Calculated properties

| Formula | Space group | Method | Remark | ΔH$_{mix}$ relative to TiW$_2$NbO$_8$ (Pmmm) and TiV$_2$NbO$_8$ (Pmmm) [meV/atom] |
|---|---|---|---|---|
| TiVWNbO8 | Pmmm | PBE+U | doubtful: it includes the strain energy of another functional's geometry | -39.98 |